With PBEsol, we obtain for a neutral Sr-on-Cs antisite in CsSr2AsCl2 in P-6m2 (24-atom cell) a mean outward shift of the defect site's first shell of neighbours of -0.360 Å and a largest shift of a host atom of 0.365 Å.

With rVV10, we obtain for a neutral Ag vacancy in ReAg2Cl6 in R-3 (36-atom cell) (remark: not the ground state) a mean outward shift of the defect site's first shell of neighbours of -0.108 Å and a largest shift of a host atom of 0.383 Å.

With PBE, we obtain for V(Sb)× (10-fold site) in InAu2BiSb2 in No. 160 (24-atom cell) a mean outward shift of the defect site's first shell of neighbours of -0.123 Å and a largest shift of a host atom of 0.863 Å.

Calculations on V(Sn)× (next to 3 Ge and 1 Si) in ordered Sn0.2Si0.1Ge0.7 in No. 8 (30-atom cell) with r2SCAN yield a mean outward shift of the defect site's first shell of neighbours of -0.332 Å and a largest shift of a host atom of 0.510 Å.

With LDA, we obtain for a neutral K vacancy in KLaTi2O6 in P4/mmm (40-atom cell) a mean outward shift of the defect site's first shell of neighbours of 0.035 Å and a largest shift of a host atom of 0.041 Å.

With PBE, we obtain for N(C)× (site 1 of 2) in Nb4C3N in No. 42 (24-atom cell) a mean outward shift of the defect site's first shell of neighbours of 0.005 Å and a largest shift of a host atom of 0.014 Å.

Calculations on V(Si)× (site 1 of 2) in ordered Hf0.5Zr0.5SiO4 in No. 119 (36-atom cell) with PBEsol yield a mean outward shift of the defect site's first shell of neighbours of 0.048 Å and a largest shift of a host atom of 0.082 Å.

Calculations on V(Ba)× (next to 8 Ba, 4 Ge and 3 Si) in ordered BaGe0.5Si0.5 in No. 38 (28-atom cell) with PBEsol yield a mean outward shift of the defect site's first shell of neighbours of -0.021 Å and a largest shift of a host atom of 0.180 Å.

With PBEsol, we obtain for As(Sb)× (site 1 of 2) in In3AsSb2 in No. 156 (24-atom cell) a mean outward shift of the defect site's first shell of neighbours of -0.122 Å and a largest shift of a host atom of 0.130 Å.

With PBEsol, we obtain for a neutral Ge-on-Si antisite (site 1 of 2) in GeSiO4 in Pmmm (36-atom cell) a mean outward shift of the defect site's first shell of neighbours of 0.068 Å and a largest shift of a host atom of 0.081 Å.

Calculations on V(Mg)× in ordered Mg0.5Zn0.5O in No. 166 (28-atom cell) with PBE yield a mean outward shift of the defect site's first shell of neighbours of 0.188 Å and a largest shift of a host atom of 0.192 Å.

Calculations on V(C)× (next to 1 Si and 3 Ta) in TaSiC2 in No. 186 (32-atom cell) with PBEsol yield a mean outward shift of the defect site's first shell of neighbours of -0.136 Å and a largest shift of a host atom of 0.189 Å.

With PBE+D3(BJ), we obtain for Nb(Mo)× in NbMoSe4 in No. 187 (24-atom cell) a mean outward shift of the defect site's first shell of neighbours of 0.030 Å and a largest shift of a host atom of 0.030 Å.

Calculations on V(N)× (site 1 of 3) in In2ScN3 in No. 36 (24-atom cell) with PBE yield a mean outward shift of the defect site's first shell of neighbours of -0.049 Å and a largest shift of a host atom of 0.135 Å.

With PBEsol, we obtain for V(Pd)× (site 2 of 2) in Pd3Cu in No. 139 (32-atom cell) a mean outward shift of the defect site's first shell of neighbours of -0.041 Å and a largest shift of a host atom of 0.059 Å.

Calculations on V(Te)× (site 4 of 4) in BiSbSeTe2 in No. 1 (30-atom cell) with PBEsol yield a mean outward shift of the defect site's first shell of neighbours of -0.127 Å and a largest shift of a host atom of 0.669 Å.